| formula | symmetry | method | result |
|---|---|---|---|
| CuMg8Zn4 | I4/m, no. 87 | r2SCAN | ωp 6.41 eV; RMS Fermi velocity 9.31 ×10⁵ m/s; figure of merit ρ0λ 11.9 ×10⁻¹⁶ Ω m²; lowest free-carrier plasma energy 6.37 eV; plasma frequency along the direction where it is highest 6.49 eV; resistivity scaling figure of merit ρλ for the best axis 11.7 ×10⁻¹⁶ Ω m² |
| Mg9Pd2Y | I4_1/amd, no. 141 | r2SCAN | ωp 3.57 eV; RMS Fermi velocity 3.98 ×10⁵ m/s; figure of merit ρ0λ 17.0 ×10⁻¹⁶ Ω m²; lowest free-carrier plasma energy 3.45 eV; plasma frequency along the direction where it is highest 3.63 eV; resistivity scaling figure of merit ρλ for the best axis 16.7 ×10⁻¹⁶ Ω m² |
| Eu5In2Sb6 | Pbam | r2SCAN+rVV10 | ωp 0.78 eV; RMS Fermi velocity 2.04 ×10⁵ m/s; figure of merit ρ0λ 191 ×10⁻¹⁶ Ω m²; lowest free-carrier plasma energy 0.46 eV; plasma frequency along the direction where it is highest 0.94 eV; resistivity scaling figure of merit ρλ for the best axis 151 ×10⁻¹⁶ Ω m² |
| Ca2NiPd2 | Immm, no. 71 | r2SCAN | ωp 3.30 eV; RMS Fermi velocity 4.87 ×10⁵ m/s; figure of merit ρ0λ 23.4 ×10⁻¹⁶ Ω m²; lowest free-carrier plasma energy 2.84 eV; plasma frequency along the direction where it is highest 3.57 eV; resistivity scaling figure of merit ρλ for the best axis 19.5 ×10⁻¹⁶ Ω m² |
| Ca2Cu4Ni3 | Fmmm, no. 69 | r2SCAN | ωp 3.78 eV; RMS Fermi velocity 4.23 ×10⁵ m/s; figure of merit ρ0λ 15.2 ×10⁻¹⁶ Ω m²; lowest free-carrier plasma energy 3.68 eV; plasma frequency along the direction where it is highest 3.94 eV; resistivity scaling figure of merit ρλ for the best axis 13.5 ×10⁻¹⁶ Ω m² |
| FeGa2Rh | P4/mmm, no. 123 | r2SCAN | ωp 3.03 eV; RMS Fermi velocity 5.18 ×10⁵ m/s; figure of merit ρ0λ 28.6 ×10⁻¹⁶ Ω m²; lowest free-carrier plasma energy 2.86 eV; plasma frequency along the direction where it is highest 3.35 eV; resistivity scaling figure of merit ρλ for the best axis 25.0 ×10⁻¹⁶ Ω m² |
| AsC2SSc4 | P-6m2, no. 187 | r2SCAN | ωp 3.63 eV; RMS Fermi velocity 8.23 ×10⁵ m/s; figure of merit ρ0λ 31.1 ×10⁻¹⁶ Ω m²; lowest free-carrier plasma energy 0.25 eV; plasma frequency along the direction where it is highest 4.44 eV; resistivity scaling figure of merit ρλ for the best axis 20.8 ×10⁻¹⁶ Ω m² |
| PtTa2V | P4_2/mmc, no. 131 | r2SCAN | ωp 2.78 eV; RMS Fermi velocity 2.48 ×10⁵ m/s; figure of merit ρ0λ 18.2 ×10⁻¹⁶ Ω m²; lowest free-carrier plasma energy 2.32 eV; plasma frequency along the direction where it is highest 2.98 eV; resistivity scaling figure of merit ρλ for the best axis 16.4 ×10⁻¹⁶ Ω m² |
| SbSe4Zr | C2/m, no. 12 | r2SCAN+rVV10 | ωp 2.68 eV; RMS Fermi velocity 4.51 ×10⁵ m/s; figure of merit ρ0λ 34.2 ×10⁻¹⁶ Ω m²; lowest free-carrier plasma energy 1.04 eV; plasma frequency along the direction where it is highest 3.68 eV; resistivity scaling figure of merit ρλ for the best axis 20.6 ×10⁻¹⁶ Ω m² |
| BaCaMg | P4/nmm | r2SCAN | ωp 2.70 eV; RMS Fermi velocity 3.91 ×10⁵ m/s; figure of merit ρ0λ 28.1 ×10⁻¹⁶ Ω m²; lowest free-carrier plasma energy 1.79 eV; plasma frequency along the direction where it is highest 3.06 eV; resistivity scaling figure of merit ρλ for the best axis 22.1 ×10⁻¹⁶ Ω m² |
| Al4LaY | F-43m, no. 216 | r2SCAN | ωp 3.54 eV; RMS Fermi velocity 3.34 ×10⁵ m/s; figure of merit ρ0λ 15.8 ×10⁻¹⁶ Ω m² |
| Cu4Hf2Si4Y | Immm, no. 71 | r2SCAN | ωp 3.26 eV; RMS Fermi velocity 4.02 ×10⁵ m/s; figure of merit ρ0λ 20.9 ×10⁻¹⁶ Ω m²; lowest free-carrier plasma energy 2.64 eV; plasma frequency along the direction where it is highest 3.67 eV; resistivity scaling figure of merit ρλ for the best axis 15.8 ×10⁻¹⁶ Ω m² |